* LuAgS₂ [#141]: a calculation of effective masses (r2SCAN on HSE06's structure, without spin-orbit coupling) smallest principal effective mass of holes 0.46 m_0, largest principal effective mass of holes 2.55 m_0, splitting between the top two valence bands at the VBM 0.00 eV, smallest vertical gap to the next band up among states near the conduction band edge 0.51 eV, minimum energy spacing between the highest and second-highest valence bands near the band edge 0.00 eV
* NaScIrH₆ [#216]: DFT-PBEsol formation energy per atom -0.46 eV atom⁻¹
* Li4ScTeBr5 [C2/m]: DFT-r2SCAN formation energy per atom -1.66 eV atom⁻¹
* demicheleite-(Cl) (BiSCl) [Pnma]: DFT-r2SCAN ε_∞ (r2SCAN) 6.71
* HfSe2 [R-3m]: optB86b-vdW net magnetization 0.00 μB per atom
* HfTaNb₄ [#123]: DFT-r2SCAN net magnetization 0.00 μB per atom
* BaSn₃Sb₂ [#164]: r2SCAN+rVV10 average volume per atom 30.4 Å³ per atom
* Ba3Hf2O7 [I4/mmm]: an independent-particle absorption spectrum (r2SCAN, shifted to HSE06's gap) refractive-index anisotropy at 589 nm 0.025, RI at 589 nm 2.02, calculated absorption onset offset E_onset − E_g 0.16 eV